Computed values

Task: estimate the r2SCAN+rVV10 with HSE06 band edges result for a Si-on-As antisite (SiAs) in SiAs4Se8 (F-43m).
Answer: unpaired electron number in the q = +1 state 0.00, unpaired electron number in the q = 0 state 1 and unpaired electron number in the q = -1 state 0.00

Task: estimate the r2SCAN with HSE06 band edges result for a F-on-O substitution (FO) in CaGa2O4 (Pna21) (4a (0.09, 0.13, 0.52)).
Answer: unpaired electron number in the q = +1 state 0.00, unpaired electron number in the q = 0 state 1 and unpaired electron number in the q = -1 state 0.00

Q: What does r2SCAN with HSE06 band edges give for a Ge-on-Zn antisite (GeZn) in lithium niobate-type ZnGeO3 (remark: further charges may be stable)?
A: The unpaired electron number in the q = +2 state is 0.00 and the unpaired electron number in the q = +1 state is 1.

Task: estimate the r2SCAN with HSE06 band edges result for a Zn-site vacancy (VZn) in ZnTa2O6 (P42/mnm).
Answer: unpaired electron number in the q = +3 state 1 and unpaired electron number in the q = -2 state 0.00

Task: estimate the r2SCAN with HSE06 band edges result for a C-on-N substitution (CN) in Mg2NF (I41/amd) (remark: further charges may be stable).
Answer: unpaired electron number in the q = +1 state 2, unpaired electron number in the q = 0 state 1 and unpaired electron number in the q = -1 state 0.00

Q: What does r2SCAN with HSE06 band edges give for interstitial Cu (Cu_{i}) in TeO3 (R-3c) (remark: further charges may be stable)?
A: The unpaired electron number in the q = +3 state is 2, the unpaired electron number in the q = +2 state is 1 and the unpaired electron number in the q = +1 state is 0.00.

Task: estimate the r2SCAN with HSE06 band edges result for a Mg-on-Y substitution (MgY) in Y3BiO7 (P-1) (on the 2i (0.46, 0.99, 0.25) site).
Answer: unpaired electron number in the q = +1 state 0.00, unpaired electron number in the q = 0 state 1 and unpaired electron number in the q = -1 state 0.00

Task: estimate the r2SCAN with HSE06 band edges result for Al vacancy in monoclinic GaAlO3 (C2/m).
Answer: unpaired electron number in the q = -2 state 1 and unpaired electron number in the q = -3 state 0.00

Q: What does r2SCAN+rVV10 with HSE06 band edges give for a Sb-on-In antisite (SbIn) in In2AlSb3 (I-4m2)?
A: The unpaired electron number in the q = +2 state is 0.00, the unpaired electron number in the q = +1 state is 1 and the unpaired electron number in the q = 0 state is 0.00.

Task: estimate the r2SCAN with HSE06 band edges result for In on Zn's site in La3ZnAlS7 (P63) (remark: further charges may be stable).
Answer: unpaired electron number in the q = +1 state 0.00, unpaired electron number in the q = 0 state 1 and unpaired electron number in the q = -1 state 0.00

Task: estimate the r2SCAN with HSE06 band edges result for a S-on-Zn antisite (SZn) in defect chalcopyrite ZnGa2S4 (I-4) (remark: further charges may be stable).
Answer: unpaired electron number in the q = +3 state 1, unpaired electron number in the q = +1 state 1, unpaired electron number in the q = 0 state 0.00, unpaired electron number in the q = -1 state 1 and unpaired electron number in the q = -2 state 0.00

Q: What does r2SCAN with HSE06 band edges give for an In-on-Ca antisite (InCa) in CaIn2O4 (Fd-3m) (remark: further charges may be stable)?
A: The unpaired electron number in the q = +1 state is 0.00 and the unpaired electron number in the q = 0 state is 1.

Q: What does r2SCAN with HSE06 band edges give for Cr on C's site in 4H-SiC (P63mc) (site 2a at 0 0 0.19) (remark: further charges may be stable)?
A: The unpaired electron number in the q = +3 state is 1, the unpaired electron number in the q = +2 state is 2, the unpaired electron number in the q = +1 state is 3, the unpaired electron number in the q = 0 state is 2 and the unpaired electron number in the q = -1 state is 1.

Task: estimate the r2SCAN+rVV10 with HSE06 band edges result for As on Se's site in HfSe3 (P21/m) (site 2e at 0.61 0.25 0.83).
Answer: unpaired electron number in the q = +1 state 0.00, unpaired electron number in the q = 0 state 1 and unpaired electron number in the q = -1 state 0.00

Q: What does r2SCAN+rVV10 with HSE06 band edges give for Ge vacancy in Cs2RbGe2Br7 (C2/m) (remark: further charges may be stable)?
A: The unpaired electron number in the q = -1 state is 1 and the unpaired electron number in the q = -2 state is 0.00.

Q: What does r2SCAN with HSE06 band edges give for a Si-on-As substitution (SiAs) in AgAsTeO6 (P-31c) (remark: further charges may be stable)?
A: The unpaired electron number in the q = 0 state is 1 and the unpaired electron number in the q = -1 state is 0.00.